{"formula": "CuO₂F₃", "sg": "P2/m, #10", "case": "(001)-oriented surface, F termination above CuF, from the bulk band edges", "xc": "r2SCAN+rVV10", "electron affinity [eV]": 8.35}
{"formula": "Ge₂SeS", "sg": "R3m, #160", "case": "neutral Ge vacancy, 3a site (0, 0, 0), Ge-rich conditions", "xc": "r2SCAN+rVV10", "unrelaxed formation energy [eV]": 0.63, "change of net moment [μB]": 0.0}
{"formula": "Al₂Ca₃O₆", "sg": "I4/mmm, #139", "case": "Al vacancy", "xc": "r2SCAN with HSE06 band edges", "unpaired electrons (charge 0)": 1, "unpaired electrons (charge -1)": 0.00, "unpaired electrons (charge -2)": 1, "unpaired electrons (charge -3)": 0.00}
{"formula": "BiGeTe3", "sg": "P-31m", "case": "O on Te's site, in the growth that favours it most", "xc": "r2SCAN+rVV10 with HSE06 band edges", "remark": "further charges may be stable", "formation energy with Fermi level at valence band top (charge 0) [eV]": 1.54, "formation energy with Fermi level at valence band top (charge -2) [eV]": 2.65}
{"formula": "WLa₂O₆", "sg": "Pmn2₁, #31", "case": "Cl-on-O substitution, 2a position (0, 0.45, 0.54), optimal growth conditions for forming this defect", "xc": "r2SCAN with HSE06 band edges", "remark": "further charges may be stable", "formation energy with Fermi level at valence band top (charge +1) [eV]": -1.80, "formation energy with Fermi level at valence band top (charge 0) [eV]": 1.49}
{"formula": "AgZnF3", "sg": "Pm-3m", "case": "(210) surface, ending in AgF over ZnF2 and, on the other side, ending in ZnF2 over AgF", "xc": "r²SCAN", "filled surface states above valence top [eV]": 0.85, "mean tensile surface stress averaged over directions [N/m]": 1.1}
{"formula": "GdMoO4", "sg": "I41/amd", "case": "(101) surface, ending in Gd over 2 O, from the bulk band edges", "xc": "r2SCAN+U", "electron affinity [eV]": 2.22}
{"formula": "wurtzite BeO", "sg": "P6₃mc, #186", "case": "oxygen divacancy", "xc": "r²SCAN", "remark": "v_O–v_O(-4) may not be converged", "binding energy (positive if they attract) (v_O(-2) + v_O(-2) → v_O–v_O(-4)) [eV]": 0.78}